Simulation summary

DFT (r2SCAN) run on HfO2 [P21/c], baddeleyite structure, axes a < b < c, β = 100°, in shear on (101) along [010], other stresses relaxed finished: true (Cauchy) shear stress when sheared by 1.4% = 1.48 GPa, true (Cauchy) shear stress when sheared by 3.5% = 3.66 GPa, true (Cauchy) shear stress when sheared by 7% = 7.04 GPa, true (Cauchy) shear stress when sheared by 10.5% = 9.89 GPa, true (Cauchy) shear stress when sheared by 14% = 12.0 GPa, true (Cauchy) shear stress when sheared by 15.8% = 12.6 GPa
rev-vdW-DF2 run on reaction MoCpCl2* → MoCpCl* + Cl* on Mo(110) (remark: this method missed its lab check; the saddle has no imaginary mode on a rigid slab; the saddle is mainly another motion than the bond's breaking) finished: forward activation barrier from the adsorbed reactant = 0.20 eV
ωB97X-D3(BJ) run on gaseous GaMe2(CH2tBu)⁺, doublet, cation of: dimethyl(neopentyl)gallium finished: zero-point vibrational energy = 6.015 eV
ωB97X-D3(BJ) run on gaseous Zn(OAc)⁻, singlet, rearranged, anion of: (acetato)zinc finished: minimum Zn-O distance = 2.176 angstrom